First-principles data

At the optB88-vdW//rev-vdW-DF2 level, the reaction MoCp(CO)2(NO)(g) + 3 HCOOH(g) → Mo(s) + HCN(g) + 9 CO(g) + 5 H2(g) (remark: this method missed its lab check, putting depositions too far uphill) shows a reaction energy from total electronic energies of 9.64 eV, a free energy change of the reaction at 200 °C, 1 bar of each gas of 0.65 eV, a free energy change of the reaction at 300 °C, 1 bar of each gas of -0.91 eV and a free energy change of the reaction at 400 °C, 1 bar of each gas of -2.47 eV. At the r2SCAN+rVV10//rev-vdW-DF2 level, the reaction Ru(cod)(CO)3(g) + 1/9 (CH3)3CNH2(g) → Ru(s) + 59/18 CH3CCH(g) + 3/2 CO2(g) + 1/9 HCN(g) (cod: 1,5-cyclooctadiene) (remark: this method missed its lab check, putting depositions too far uphill) shows a reaction energy from total electronic energies of 5.31 eV, a free energy change of the reaction at 200 °C, 1 bar of each gas of 1.84 eV, a free energy change of the reaction at 300 °C, 1 bar of each gas of 1.19 eV and a free energy change of the reaction at 400 °C, 1 bar of each gas of 0.55 eV. According to RPBE//rev-vdW-DF2, the reaction RhCp(CO)2(g) + SiHCl3(g) + 3/2 H2(g) → RhSi(s) + CpH(g) + 2 CO(g) + 3 HCl(g) (remark: this method missed its lab check, putting depositions too far uphill) has a reaction energy from total electronic energies of 1.90 eV, a free energy change of the reaction at 200 °C, 1 bar of each gas of 0.15 eV, a free energy change of the reaction at 300 °C, 1 bar of each gas of -0.20 eV and a free energy change of the reaction at 400 °C, 1 bar of each gas of -0.55 eV. At the r2SCAN+rVV10//rev-vdW-DF2 level, Ni(CO)4(g) + 2 SiH2I2(g) → NiSi2(s) + 4 CO(g) + 2 H2(g) + 2 I2(g) (remark: this method missed its lab check, putting depositions too far uphill) shows a reaction energy from total electronic energies of 4.53 eV, a free energy change of the reaction at 200 °C, 1 bar of each gas of 1.39 eV, a free energy change of the reaction at 300 °C, 1 bar of each gas of 0.79 eV and a free energy change of the reaction at 400 °C, 1 bar of each gas of 0.20 eV. According to optB88-vdW//rev-vdW-DF2, the reaction Ti(N(CH3)2)4(g) + 2 SiH3N(CH3)2(g) → TiSi2(s) + 6 CH3NCH2(g) + 6 H2(g) (remark: this method missed its lab check, putting depositions too far uphill) has a reaction energy from total electronic energies of 7.99 eV, a free energy change of the reaction at 200 °C, 1 bar of each gas of 1.20 eV, a free energy change of the reaction at 300 °C, 1 bar of each gas of 0.03 eV and a free energy change of the reaction at 400 °C, 1 bar of each gas of -1.16 eV. At the rev-vdW-DF2 level, the reaction IrCp(CO)2(g) + 1/6 (CH3)3CNH2(g) → Ir(s) + CpH(g) + 1/6 CH3CCH(g) + 1/6 HCN(g) + 2 CO(g) (remark: this method missed its lab check, putting depositions too far uphill) shows a reaction energy from total electronic energies of 2.08 eV, a free energy change of the reaction at 200 °C, 1 bar of each gas of 0.37 eV, a free energy change of the reaction at 300 °C, 1 bar of each gas of 0.05 eV and a free energy change of the reaction at 400 °C, 1 bar of each gas of -0.26 eV. At the optB88-vdW//rev-vdW-DF2 level, the reaction Mo((CH3)3CN)2(N(CH3)2)2(g) + Si2Cl6(g) + 4 H2(g) → MoSi2(s) + 2 CH3C(CH2)CH3(g) + 2 CH3NCH2(g) + 6 HCl(g) + 2 NH3(g) (remark: this method missed its lab check, putting depositions too far uphill) shows a reaction energy from total electronic energies of 6.05 eV, a free energy change of the reaction at 200 °C, 1 bar of each gas of 1.34 eV, a free energy change of the reaction at 300 °C, 1 bar of each gas of 0.40 eV and a free energy change of the reaction at 400 °C, 1 bar of each gas of -0.54 eV. According to rev-vdW-DF2, the reaction Rh(hfac)(CO)2(g) + 4 H2(g) → Rh(s) + 3/2 CF3CHO(g) + 5/2 CO(g) + 3/2 CH4(g) + 3/2 HF(g) (hfac: hexafluoroacetylacetonate) (remark: this method missed its lab check, putting depositions too far uphill) has a reaction energy from total electronic energies of -0.01 eV, a free energy change of the reaction at 200 °C, 1 bar of each gas of -1.67 eV, a free energy change of the reaction at 300 °C, 1 bar of each gas of -2.09 eV and a free energy change of the reaction at 400 °C, 1 bar of each gas of -2.49 eV. According to optB88-vdW//rev-vdW-DF2, the reaction Pt(CH3)3Cp(g) + 1/3 Si3H8(g) → PtSi(s) + CpH(g) + 3/2 C2H4(g) + 7/3 H2(g) (remark: this method missed its lab check, putting depositions too far uphill) has a reaction energy from total electronic energies of -1.28 eV, a free energy change of the reaction at 200 °C, 1 bar of each gas of -3.57 eV, a free energy change of the reaction at 300 °C, 1 bar of each gas of -3.98 eV and a free energy change of the reaction at 400 °C, 1 bar of each gas of -4.38 eV. At the r2SCAN+rVV10//rev-vdW-DF2 level, the reaction Sc(Me-amd)3(g) + 3 Al(C2H5)3(g) → Al3Sc(s) + 3 CH3CHNCH3(g) + 9 C2H4(g) + 3 HCN(g) + 6 H2(g) (Me-amd: N,N'-dimethylacetamidinate) (remark: this method missed its lab check, putting depositions too far uphill) shows a reaction energy from total electronic energies of 17.81 eV, a free energy change of the reaction at 200 °C, 1 bar of each gas of 4.91 eV, a free energy change of the reaction at 300 °C, 1 bar of each gas of 2.64 eV and a free energy change of the reaction at 400 °C, 1 bar of each gas of 0.39 eV. According to rev-vdW-DF2, IrF6(g) + 8 Al(CH3)2Cl(g) → IrAl(s) + 4 Al(CH3)Cl2(g) + 3 Al(CH3)F2(g) + 9 CH3(g) (remark: this method missed its lab check, putting depositions too far uphill) has a reaction energy from total electronic energies of 0.84 eV, a free energy change of the reaction at 200 °C, 1 bar of each gas of -4.43 eV, a free energy change of the reaction at 300 °C, 1 bar of each gas of -5.36 eV and a free energy change of the reaction at 400 °C, 1 bar of each gas of -6.29 eV. At the RPBE//rev-vdW-DF2 level, the reaction 8/7 MoSi2(s) + MoI4(g) → 3/7 Mo5Si3(s) + SiI4(g) (remark: this method missed its lab check, putting depositions too far uphill) shows a reaction energy from total electronic energies of -0.91 eV, a free energy change of the reaction at 200 °C, 1 bar of each gas of -0.82 eV, a free energy change of the reaction at 300 °C, 1 bar of each gas of -0.80 eV and a free energy change of the reaction at 400 °C, 1 bar of each gas of -0.78 eV.